Gd-doped polar orthorhombic Hf₀.₅Zr₀.₅O₂ (Pca2₁) with Gd on 6.25% of cation sites and charge-compensating vacancies on 1.56% of O sites, zero stress, single Hf₁₅Zr₁₅Gd₂O₆₃ SQS, homogeneous polarization switching via Pbcm, O ions crossing the cation planes by DFT (PBEsol) (remark: not checked against measurements) → barrier height for polarization switching 144.6 meV per formula unit, energy of the switched state relative to the initial state, with the dopant sites unchanged 3.7 meV per formula unit, ferroelectric polarization P_s along c, half of the total reversal 2P_s 66.1 μC/cm2
Ga-doped polar orthorhombic Hf₀.₅Zr₀.₅O₂ (Pca2₁) with Ga on 6.25% of cation sites and charge-compensating vacancies on 1.56% of O sites, (001)-oriented film at -1% epitaxial strain, biaxial, one Hf₁₅Zr₁₅Ga₂O₆₃ special quasirandom structure, uniform switching in which polar layers become spacers and vice versa by HSE06 on r²SCAN+rVV10 geometries (remark: not checked against measurements) → barrier height for polarization switching 43.1 meV per formula unit
Ca-doped polar orthorhombic ZrO₂ (Pca2₁) with Ca on 3.12% of cation sites and charge-compensating vacancies on 1.56% of O sites, (001)-oriented film at +2% epitaxial strain, biaxial, one Zr₃₁CaO₆₃ special quasirandom structure, uniform switching in which polar layers become spacers and vice versa by r2SCAN meta-GGA (remark: not checked against measurements) → barrier height for polarization switching 12.3 meV per formula unit, energy of the switched state relative to the initial state, with the dopant sites unchanged 10.0 meV per formula unit, ferroelectric polarization P_s along c, half of the total reversal 2P_s 38.7 μC/cm2
polar orthorhombic (Pca2_1) Hf₀.₅Zr₀.₅O₂, Al on 6.25% of cation sites, Sc on 6.25% of cation sites, compensating O vacancies on 3.12% of O sites, zero stress, single Hf₁₄Zr₁₄Al₂Sc₂O₆₂ SQS, homogeneous polarization switching via the tetragonal phase by HSE06 on r²SCAN+rVV10 geometries (remark: not checked against measurements; a more distorted form of the stress-free polar phase is lower; probably an upper bound) → barrier height for polarization switching 46.1 meV per formula unit
B-doped polar orthorhombic HfO₂ (Pca2₁) with B on 6.25% of cation sites and charge-compensating vacancies on 1.56% of O sites, zero stress, single Hf₃₀B₂O₆₃ SQS, homogeneous polarization switching via the tetragonal phase by HSE06 on r²SCAN+rVV10 geometries (remark: not checked against measurements; the tetragonal structure is distorted) → barrier height for polarization switching 76.3 meV per formula unit
Gd-doped polar orthorhombic Hf₀.₅Zr₀.₅O₂ (Pca2₁) with Gd on 6.25% of cation sites and charge-compensating vacancies on 1.56% of O sites, (111) epitaxial film, biaxial strain of +2%, alloy modelled by one Hf₁₅Zr₁₅Gd₂O₆₃ SQS, spatially uniform switching by oxygen transit through the metal planes, via Pbcm by DFT-LDA (remark: not checked against measurements) → barrier height for polarization switching 157.2 meV per formula unit, energy of the switched state relative to the initial state, with the dopant sites unchanged -3.1 meV per formula unit, ferroelectric polarization P_s along c, half of the total reversal 2P_s 69.4 μC/cm2
polar orthorhombic (Pca21) HfO2, (101) film at -1% biaxial strain, uniform polarization reversal through the tetragonal structure by DFT (PBEsol) (remark: not checked against measurements) → barrier height for polarization switching 84.2 meV per formula unit, ferroelectric polarization P_s along c, half of the total reversal 2P_s 56.4 μC/cm2
Mo-doped polar orthorhombic (Pca2_1) ZrO₂ with Mo on 6.25% of the cation sites and compensating vacancies on 3.12% of the cation sites, zero stress, single Zr₂₉Mo₂O₆₄ SQS, homogeneous polarization switching via Pbcm, O ions crossing the cation planes by r2SCAN meta-GGA (remark: not checked against measurements) → barrier height for polarization switching 139.4 meV per formula unit, energy of the switched state relative to the initial state, with the dopant sites unchanged 4.8 meV per formula unit, ferroelectric polarization P_s along c, half of the total reversal 2P_s 70.3 μC/cm2